First-principles data

Crystal; Case; Theory; Remark; Result
amorphous HfAl2O5; one Ar atom, at one cell's bottleneck, in a ring of 4 Al, 1 Hf and 5 O atoms, centred 0.97 Å from the nearest atom of the undisturbed glass, closest contact Ar to Al 2.41 Å, at the transition state; r2SCAN+rVV10; "a learned potential made the glass; bonds of the glass change; a lower path may be missing"; "QTAIM charge of Ar -0.08 e; max. atomic displ. (host atoms) 1.87 Å; strain energy stored in the glass 3.29 eV; residual strain energy after gas removal 1.31 eV"
amorphous Al2O3 on bixbyite In2O3(001); "O vacancy (charge 0; 0.1 Å into the amorphous Al2O3 from the interface; nearest its centre are In at 1.7 Å, Al at 1.9 Å and O at 2.0 Å) in a stack"; PBEsol on HSE06 geometries; "atoms' shifts narrowly missed their lab check; one small model of the interface; includes a wider rearrangement of the stack"; "initial-state In 3d binding energy shift due to the defect, for a single atom 1.7 Å from the defect centre 0.63 eV; initial-state Al 2p binding energy shift due to the defect, for a single atom 1.9 Å from the defect centre 0.17 eV; initial-state O 1s binding energy shift due to the defect, for a single atom 2.0 Å from the defect centre 0.97 eV; initial-state O 1s binding energy shift due to the defect, for a single atom 2.1 Å from the defect centre 0.39 eV; initial-state In 3d binding energy shift due to the defect, for a single atom 2.2 Å from the defect centre 0.28 eV; initial-state O 1s binding energy shift due to the defect, for a single atom 2.6 Å from the defect centre -1.38 eV"
Ga2O3 with an amorphous structure; "Ga atom (with a share of the trapped electrons; neighbours O at 1.85, 1.89 and 1.92 Å; nearest metal Ga at 2.41 Å; 5.18 Å from the defect) at interstitial H (charge -1; as a hydroxyl; nearest metals Ga at 2.4 Å, Ga at 2.6 Å, Ga at 2.8 Å, Ga at 2.8 Å and Ga at 2.9 Å)"; DFT (r2SCAN); "not checked against measurements; a learned potential made the glass; metals trap two of the electrons; without the cell's charged background, about 0.2 eV higher per unit of positive charge; with the core hole its sign may differ"; "Ga 1s XPS binding energy shift (initial-state approximation) referenced to the mean of all Ga sites in the defect-free film -0.04 eV; initial-state Ga 1s core-level shift (CLS) from the same atom's binding energy in the pristine structure 0.04 eV"
a Si dangling bond (backed by one Ge, one O and one Si) near the interface of HfO2/SiO2 on Si0.5Ge0.5(001) strained to Si; 0.4 Å into the Si0.5Ge0.5 from interface 4, the lower (001) face of Si0.5Ge0.5 against SiO2, total charge 0, reaction: among the atoms of Si• + HF, a step that breaks Hf-F and forms Si-F; HISS; "one path at one site in one model; the reactants have a lower arrangement; not checked against measurements"; EIS relative to neutral DB + HF(g) -1.96 eV
(001)-oriented polar orthorhombic ZrO2 (space group Pca2_1) between short-circuited (110)-oriented molybdenum electrodes; 8 cation planes thick, bcc Mo strained to fit the film, abrupt single-domain model, polarization counted from cubic fluorite, with 1/2 O removed and 1/2 F added for each outermost cation at its top interface, polarized toward the top interface, at the interface that the polarization points away from; r2SCAN+rVV10; not checked against measurements; "interfacial O–Mo contact density (O in the film, Mo in the electrode) 18.8 per nm²; min. contact length (film O to electrode Mo) 2.06 Å; mean contact distance between the film's oxygen and the electrode's molybdenum atoms 2.18 Å; interfacial Zr–Mo contact density (Zr in the film, Mo in the electrode) 26.3 per nm²; min. contact length (film Zr to electrode Mo) 2.94 Å; mean contact distance between the film's zirconium and the electrode's molybdenum atoms 3.42 Å"
m-zirconium dioxide; substitutional manganese on the zirconium site, total magnetization (μB): 4 for q = -1, 5 for q = -2; HISS; "the host also self-traps holes; such barriers missed their lab check, and real ones can be far lower"; hole capture barrier from Marcus theory (initial charge state -2) 0.29 eV
beta-Si3N4 (0001) surface, 6.0 NH2/nm² + 6.0 NH/nm²; reaction N-H* + HfI4 → N-HfI3* + HI (first ligand exchange), 1.50 nm² simulation cell; r2SCAN+rVV10; -; "zero-point vibrational energy (ZPVE) correction to the barrier height, measured from the adsorbed state -0.02 eV; zero-point vibrational contribution to ΔE_ads in the pre-reaction state 0.02 eV"
(111)-oriented polar orthorhombic HfO2 (space group Pca2_1) between short-circuited (0001)-oriented ruthenium electrodes; 6 cation planes thick, hcp Ru strained to fit the film, abrupt single-domain model, polarization counted from cubic fluorite, with 1/2 H added for each outermost cation at its top interface, polarized away from the top interface, at the interface that the polarization points away from; r2SCAN+rVV10; not checked against measurements; furthest extent of the film's oxygen beyond its last cation layer towards the electrode 1.09 Å
an extra O atom in amorphous WSi2; in one cell, at the most stable site, with nearby atoms Si 1.68, Si 1.71, W 2.29 Å away, without zero-point energy; PBEsol on rescaled r2SCAN geometries; "not checked against measurements; the glass itself settled at a site, which makes this unsure; a learned potential made the glass"; solution energy per atom at the energetically most favourable site, relative to spin-triplet O2(g) -2.40 eV
a-In–Ga–Zn–O with cation ratio In:Ga:Zn = 2:1:2; O atom (neighbours Ga at 1.86 Å (which has 4 O), In at 2.09 Å (4 O), In at 2.10 Å (6 O)), pristine structure from quench run 7, 1 eV line broadening, absolute energy scale set by the measured peak of ZnO; LAK with a full core hole on r2SCAN geometries; "such values missed their lab check; a learned potential made the glass"; "O K-edge onset energy (σ = 0.25 Mb) 531.98 eV; centre of gravity of the oxygen K-edge X-ray absorption spectrum over 528–548 eV 538.20 eV; X-ray absorption peak energy Ep (O K edge, 1st of 3 peaks) 533.4 eV; photon energy of O K-edge absorption peak 2 of 3 535.5 eV; O K-edge absorption peak energy (3rd of 3 peaks) 540.0 eV"
2H-tungsten diselenide; pair made of substitutional chlorine on the selenium site and substitutional phosphorus on the selenium site, 2H polytype, at the measured lattice, charge 0, C3v symmetry, local vibrational mode: the highest of 2; DFT (PBEsol); -; ν_harm 377 cm-1
Al(CH3)2I + HI → Al(CH3)I2 + CH4 TS (protolysis, gas phase); S = 0 pathway; ωB97X-D3(BJ); -; "H-C distance (forming bond) 1.70 Å; H–C Mayer bond order (forming bond) 0.17"
Si(100)-(2×1) surface with every surface dimer terminated by one F per atom; "etch step (*Si)2SiF2 + Br(g) → (*Si)SiBrF2 + *Si• (Br• breaking the Si-Si back bond; once the site has reacted with 1 F2), in-plane supercell area: 1.18 nm2"; r2SCAN+rVV10; "not checked against measurements; without the halogen atom's spin-orbit coupling"; ΔE_rxn (separated reactants → product, most favourable site found) -1.54 eV
amorphous InGaZnO4 of low density (4.75 g/cm³); "In atom (with a share of the trapped electrons; neighbours O at 2.11, 2.15, 2.15 and 2.17 Å; nearest metal Ga at 3.03 Å; 2.01 Å from the defect) at an O vacancy (charge 0; the missing O was bonded to 2 In and 1 Ga; nearest metals Ga at 1.4 Å, In at 2.0 Å, In at 2.0 Å, Ga at 3.1 Å and Zn at 3.1 Å)"; LAK ΔSCF on r2SCAN geometries; "not checked against measurements; a learned potential made the glass"; In 3d binding energy relative to the average for indium in the defect-free film -0.58 eV
GeO2 on (001) germanium (model 2); "Ge atom (bonded to 3 Ge at 2.46 to 2.51 Å; 0.0 Å from the defect's centre; 2.0 Å into the Ge from the interface) at a Ge dangling bond (backed by three Ge) (charge -1; 2.0 Å into the Ge from the interface) in a stack"; hybrid DFT (HSE06); one small model of the interface; ground-state Ge partial charge from intrinsic atomic orbitals -0.16 e
HI adsorbed on Mo(110) precovered with 2.9 (CH3)3CN per nm²; 1.75 nm² cell; optB88-vdW//rev-vdW-DF2; "the same calculation in rev-vdW-DF2 missed its lab check on clean surfaces; an adsorbed state may be short-lived; the clean surface's cell may differ in width"; shift in adsorption energy vs. the clean surface (positive if weaker) 0.25 eV
TMS-capped α-cristobalite SiO2(101) with 2.4 nm⁻² OSi(CH3)3 and 2.4 nm⁻² OH; one impact of a neutral 25 eV Ar atom, incident along the normal, on a line that passes 1.79 Å from H 0.4 Å above the top and 1.19 Å from H 0.1 Å below the top, slab at 0 K, depths below the host's highest atom, negative above it; r2SCAN molecular dynamics; one trajectory, not a mean; distance of the incident particle from the nearest target atom 368.7 fs into the simulation 2.90 Å
borosilicate glass with an atomic ratio B:Si = 4:15 (modeled as Si30B8O72); reaction B-O + HCl → B-Cl + H-O of one molecule with one B-O bond, one typical scissile bond of 1.36 Å, first coordination shell of the attacked B: 3 O, of the leaving O: 1 B and 1 Si subtending 149°; rev-vdW-DF2 on r2SCAN+rVV10 geometries; "the same calculation in r2SCAN+rVV10 missed its lab check on reaction energies; the glass is a bond-switching model; the attacked bond doesn't fully break"; energy of the product minus that of the free molecule plus the empty glass 0.53 eV
Ca+W co-substituted HfO2 with the tetragonal P42/nmc structure (cation-site fractions: 6.25% Ca, 6.25% W); no applied stress, one SQS realization with cell contents Hf28Ca2W2O64; r2SCAN+rVV10; "not checked against measurements; the tetragonal cell is distorted, and is tetragonal only on average"; "smallest of the three pseudocubic lattice parameters 5.068 Å; pseudocubic lattice parameter bpc, with apc ≤ bpc ≤ cpc 5.070 Å; longest pseudocubic axis 5.230 Å"
N vacancy plus H close to the interface between Si3N4 and a polar face of Al0.25Ga0.75N; in the Al0.25Ga0.75N layer, 1.4 Å from its metal-polar (0001) boundary with Si3N4 (interface 1); HISS; "one site in one model; a metastable level in HSE06; the passivant doesn't stay bonded at the defect; its depth differs with its charge; the same calculation in HSE06 missed its lab check"; "thermodynamic charge-state transition energy (+4/+3) from the valence band top of Al0.25Ga0.75N 0.88 eV; thermodynamic charge-state transition energy (+3/+2) from the valence band top of Al0.25Ga0.75N 0.63 eV"
Pt-doped Cu(111)/bilayer graphene coincidence interface; 1 solute per 0.66 nm², 12:13 surface-cell coincidence, twist 16.1°, graphene strain -1.5% and -1.5%; rev-vdW-DF2; "the same calculation in r2SCAN missed its lab check; an idealized interface, with no sites tried inside the graphene"; Rice-Wang strengthening energy per solute atom (positive = strengthening, negative = embrittling), solute remaining on the Cu surface 0.04 eV
Ti-for-Sc substitution at the coincidence-site-lattice interface of Al3Sc(111) with O-terminated α-quartz SiO2(0001); Γ = 1/0.87 atoms/nm², 3:4 interface supercell, twisted by 30°, SiO2 lattice strained 1.7% and 1.7%; DFT (r2SCAN); "this method missed its lab check; an idealized interface, with no sites tried inside the SiO2; the partner has distorted; a lower structure may exist; the conductor would break within itself first; the fracture surfaces are metastable; the bare oxygen-rich face may have a lower form"; "change in ideal work of separation per segregant atom, Rice-Wang thermodynamic model, segregant on the Al3Sc fracture surface (negative if embrittling) 0.17 eV; solute effect on work of separation, ΔW_sep per unit area, solute on the Al3Sc cleavage surface 0.03 J m-2"
H-terminated Ge(110) (one H per surface Ge atom); etch step (*Ge)(*GeH)2Ge(OH) + H2O(g) + NH3(g) → (*Ge)(*GeH)Ge(OH)2 + *GeH2 + NH3(g) (H2O breaking the Ge-Ge chain bond, with NH3 as the proton's relay), lateral cell size: 1.36 nm²; HSE06-D3(BJ)//r2SCAN+rVV10; its k-points omit Γ, so the gap may be too wide; lowest unoccupied eigenvalue of the reacted slab, referenced to the vacuum level, with no gas-phase products present -2.88 eV
substitution equilibrium [Si(C3H2O4)(OH)4]²⁻ + C3H4O4 ⇄ [Si(C3H2O4)2(OH)2]²⁻ + 2 H2O in aqueous medium; ligand, in any protonation state: malonate; DLPNO-CCSD(T)/CBS//B3LYP-D4 plus ωB97M-V/SMD solvation with no outer waters; not checked against measurements, and ωB97M-V/SMD's mean absolute error on binding constants is 9.3 log units; logarithmic equilibrium constant log K at 25 °C 6.0